formula & space group & case & experiment & method & remark & electron affinity [eV] \\
\hline
rhombohedral Ca4RuO6 & R-3c, rhombohedral & (10-11) facet, top layer O, then 2 Ca, from the bulk band edges & - & HSE06 & - & 1.43 \\
monoclinic C14H14MnN2O5S2 & C2/c, monoclinic & (001) facet, top layer H (out of CHS), then half a plane of H, CS (out of CHS), H, C, 2 C, O, CH, C, HO, C, N, H, H, MnO, H, H, N, C, HO, C, CH, O, 2 C, C, H and CHS, from the bulk band edges & - & r2SCAN+rVV10 & - & 2.29 \\
CuNbF6 & Fm-3m & (111) surface, ending in half a plane of Cu over 3 F, from the bulk band edges & - & HSE06 & - & 3.97 \\
Zn2P2S6 & C2/m & (110) surface, ending in S over Zn, S, S and P, from the bulk band edges & - & r2SCAN+rVV10 & - & 3.60 \\
Ruddlesden–Popper Ba3Zr2O7 & - & (001) facet, top layer O, then Ba, from the bulk band edges & - & r2SCAN & - & 0.33 \\
Zn5TeSe4 & I-4m2 & (001) surface, ending in half a plane of Zn over Se, Zn, Se, Zn and Te, from the bulk band edges & - & r2SCAN & - & 3.80 \\
huntite-type cerium scandium borate & - & (01-12) facet, top layer half a plane of O, then ScB, half a plane of O and O, from the bulk band edges & - & r2SCAN+U & - & 2.55 \\
orthorhombic BaTeS3 & Pnma, orthorhombic & (001) facet, top layer S, then Ba, from the bulk band edges & - & r2SCAN+rVV10 & - & 2.82 \\
RbYTe2 & P63/mmc & (0001) surface, ending in half a plane of Rb over Te, from the bulk band edges & - & HSE06 & The ionisation energy lies outside the usual range, so it may be wrong & -0.08 \\
SiAs4Se8 & F-43m & (311) surface, ending in half a plane of Se over Si and 2 As, from the bulk band edges & - & r2SCAN+rVV10 & - & 4.57 \\
Gd2Ti4O11 & C2/c & (100) surface, ending in O over Gd, from the bulk band edges & - & r2SCAN & - & 3.40 \\
half-Heusler YPdSb & F-43m & (100) surface, ending in half a plane of Pd over YSb, from the bulk band edges & - & HSE06 & - & 3.22 \\
monoclinic ordered Mg0.5Zn0.5Se & Cm, monoclinic & (11-3) facet, top layer MgZnSe2, then MgZnSe2, from the bulk band edges & - & HSE06 & - & 3.58 \\
rhombohedral Ge3(PO4)F3 & R3, rhombohedral & (10-10) facet, top layer Ge (out of Ge2O), then F (out of GeF), O, half a plane of F and PO, from the bulk band edges & - & HSE06 & - & 2.37 \\
cubic LaInF6 & Fm-3m, cubic & (100) facet, top layer F, then LaInF4, from the bulk band edges & - & HSE06 & - & 3.75 \\
c-zirconium(IV) oxide & - & (331) facet, top layer O, then Zr, from the bulk band edges & ZrO2 (phase not stated): electron affinity 2.5 eV & HSE06 & - & 1.87 \\
monoclinic USb2O6 & C2/m, monoclinic & (11-1) facet, top layer 2 O, then O, from the bulk band edges & - & HSE06 & - & 3.99 \\
BaCu2O2 & I41/amd & (001) surface, ending in half a plane of Ba over O, from the bulk band edges & - & r2SCAN & - & 1.59 \\
MgCd2Se3 & Imm2 & (010) surface, ending in CdSe over MgSe, from the bulk band edges & - & HSE06 & - & 4.48 \\
rhombohedral KSmS2 & R-3m, rhombohedral & (10-14) facet, top layer S, then KSm, from the bulk band edges & - & r2SCAN+rVV10 & 4f levels left out & 2.59 \\
monoclinic NaGe2VO6 & C2/c, monoclinic & (110) facet, top layer GeO, then O, from the bulk band edges & - & HSE06 & - & 3.43 \\
monoclinic Cd2Sn2SbP3 & C2, monoclinic & (20-1) facet, top layer half a plane of P, then Cd, from the bulk band edges & - & r2SCAN+rVV10 & - & 4.57 \\
ReO3-type aluminium trifluoride & - & (110) facet, top layer half a plane of F, then AlF, from the bulk band edges & - & HSE06 & - & 4.06 \\
monoclinic Cu2CdGeTeSe3 & Cm, monoclinic & (20-1) facet, top layer Se, then 2 Cu, from the bulk band edges & - & HSE06 & - & 5.14 \\